formula	symmetry	system	theory	remark	result
OsTcO6	P4/mmm	+0.5% uniaxial strain along [001]	PBEsol	-	avg. transverse strain εT -0.046 %
rhombohedral SnSi5C6	#146	(0001)-plane biaxial strain: +1.6%	PBEsol	-	ε⊥ (normal to the (0001) plane) -0.383 %
rhombohedral ScInGaAlS6	#146	(11-20)-plane biaxial strain: -1%	PBE	-	strain energy 1.749 meV/atom; mean in-plane normal stress in the tension-positive convention -1.312 GPa
GeSi2O6	C222	+3% uniaxial strain along [010]	PBE	-	strain energy 3.404 meV/atom; tension-positive uniaxial stress 2.530 GPa
orthorhombic CoNiCu	#42	-	WC	-	DOS within ~0.2 eV of EF 1.257 states/eV per atom; mean Fermi speed 2.599 10⁵ m/s; degree of spin polarisation around EF -71.35 %; maximum site-projected spin moment 1.749 Bohr magnetons
cubic CsCaH3	#221	(111) in-plane biaxial strain of +2%, no out-of-plane cell relaxation	HSE06@PBE	-	computed minimum direct band gap 4.249 eV
In2SeS	P-6m2	+2% biaxial strain in the (0001) plane	r²SCAN+rVV10	-	hole effective mass (harmonic mean over directions) 0.201 mₑ; strain energy 6.171 meV/atom; mean in-plane normal stress in the tension-positive convention 1.740 GPa
orthorhombic GaAlNP	#25	+1% uniaxial strain parallel to [100]	LDA	-	Fermi-level density of states 0.020 states/eV per atom
cubic Nb3Ga	#223	in the unit cell of V3Ga	r2SCAN	-	average nearest-neighbor distance 2.450 Å; average nearest-neighbor distance at the 14-coordinate Nb site 2.765 Å
tetragonal BaSrHf2O6	#123	+0.5% uniaxial strain parallel to [001]	r2SCAN	-	cell parameter a 4.130 Å; c 8.310 Å; crystal density 7.941 g/cm3; average nearest-neighbor distance 2.233 Å; minimum first-shell coordination distance d_min of Hf 2.049 Å; longest Hf bond length in the first coordination shell 2.106 Å
tetragonal CrFe2Co2Ni7	#115	-	MACE-MPA-0 (machine-learned potential)	-	elastic tensor component C44 136.2 GPa; Poisson's ratio (Voigt–Reuss–Hill average) 0.275; longitudinal wave speed cL in a polycrystal 6.368 km s⁻¹; speed of sound (shear waves, polycrystal) 3.549 km s⁻¹; Debye temperature from elastic constants 526.1 K
ZrCl	-	2D form, biaxial in-plane strain ε = +0.8%	PBEsol	without LO-TO splitting	ω_max(Γ) 306 cm⁻¹